Simulation summary

Al₃Ru₄W (#139) (-0.75% [100] uniaxial strain) was studied in MS-PBEl, where its density of states within about 0.2 eV of the Fermi energy equals 0.304 states/eV per atom. Within PET-OMat-S+D3(BJ) (machine-learned potential), As₂CuGa₃Te₂ (#115) ((110) plane strained biaxially by +1%) is found to have a lowest zone-center optical phonon frequency (negative if imaginary) of 48.85 cm⁻¹.